Simulation summary

PBEsol+D3 run on Mg4SeTe3 (R3m), -2.4% biaxial strain in the (0001) plane, other dimensions held finished: strain energy = 10.71 meV/atom, average of the two in-plane principal stresses (tension taken as positive) = -2.503 GPa
HSE06 run on CsKC8N6 (Cm) finished: theoretical bandgap energy = 5.11 eV
HISS run on SrLiAuGeS2Se2 (P1) finished: harmonic average of the effective mass of holes over crystal directions = 0.480 m_e, Voigt–Reuss–Hill shear modulus = 16.02 GPa, VRH Young's modulus = 41.47 GPa, highest Γ-point phonon frequency of the simulation cell = 429.0 cm⁻¹, Hill-averaged Poisson ratio = 0.294, longitudinal sound speed in the polycrystalline material = 3.285 km s⁻¹
PBEsol+SOC run on MnNiPdSe6 (P312) (remark: not the ground state) finished: magnetization M = 0.31 μB/atom
PBEsol run on LaBiSc2O6 (R3) finished: Debye temperature (elastic) = 436.2 K
PBEsol run on cadmium metavanadate (CdV2O6) (Amm2) (remark: doubtful) finished: harmonic average of the effective mass of holes over crystal directions = 1.887 m_e
r²SCAN run on Sc2SiGeO7 (Cm), -1.5% biaxial strain in the (001) plane finished: unit-cell parameter a = 6.429 Å, b-axis lattice constant = 8.470 Å, c lattice constant = 4.868 Å, ρ = 3.875 g/cm3, mean nearest-neighbour distance = 1.743 Å, smallest first-neighbour distance of germanium = 1.739 Å
r²SCAN run on RbInF2Cl2 (P4/mmm) finished: strong-absorption onset (α = 10 μm⁻¹) = 5.567 eV, reflectance (589 nm) = 5.638 %, index of refraction at 589 nm = 1.623, k (589 nm) = 0.000, index of refraction at 193 nm = 1.833, k (193 nm) = 0.329
HSE06 run on Fr2Ga2Sb2O (C2/m) finished: theoretical bandgap energy = 0.81 eV
r2SCAN+D3(BJ)-ATM run on BaHfAs2O8 (C2/m), 16 GPa finished: cell volume per atom = 12.4 Å3/atom
r²SCAN run on CdIn2SnO6 (R-3) (remark: doubtful) finished: κ_L,c(300 K) = 5.762 W/mK
HSE06 run on Y2Ag2Se3S (Cm), at 2 GPa finished: theoretical E_g^dir = 2.602 eV
HSE06+D3(BJ) run on MoPtS2Se2 (P-6m2) finished: N(E) within ~0.2 eV of E_F = 0.356 states/eV per atom
LDA run on Nb3Rh2Pt (P4/mmm) finished: N(E) within ~0.2 eV of E_F = 0.856 states/eV per atom
optB88-vdW run on Cs2LiSbCl6 (Fm-3m) finished: theoretical bandgap energy = 2.90 eV
HSE06 run on CdZn2In2O6 (R3m), 5 GPa finished: relative volume change = -3.211 %